Simulation summary

* wurtzite LiCl: r2SCAN calculated band gap 6.65 eV; vs measured: LiCl (rock-salt, Fm-3m): band gap 9.5 eV (approximate)